formula	symmetry	system	functional	remark	top zone-centre optical mode [cm-1]
CuO2	R-3m	-	r²SCAN+D3(BJ)	without LO-TO splitting	506
MgHf2Ni4Al	P-3m1	-	MACE-MPA-0 (machine-learned potential)	without LO-TO splitting	363
BaSrSn2Cl12	R-3m	-	SevenNet-0 (machine-learned potential)	without LO-TO splitting	302
YInN2	C2/m	-	SevenNet-l3i5+D3(BJ) (machine-learned potential)	without LO-TO splitting	541
TiPtNiZn	I-4m2	-	SevenNet-0 (machine-learned potential)	doubtful: it relaxed to a cell whose proportions differ from the given one's by over 8%; without LO-TO splitting	181
Ag2NiAl4	R-3m	-	DFT (PBEsol)	without LO-TO splitting	293
β-USi2	-	+1% (10-10) biaxial strain	DFT (r2SCAN)	without LO-TO splitting	467
MnNi2Co3	C2/m	-	DFT (PBEsol)	without LO-TO splitting	282
Ni2Pd2Sn3	Amm2	-	PET-OMat-S (machine-learned potential)	without LO-TO splitting	211
Ni4AuAl3	P4/mmm	-	PET-OMat-S (machine-learned potential)	without LO-TO splitting	388
Si3Bi4	P-43m	-	PET-OMat-S (machine-learned potential)	without LO-TO splitting	323
Cd4Pd6SnPb	C2/m	-	PET-OMat-S (machine-learned potential)	without LO-TO splitting	160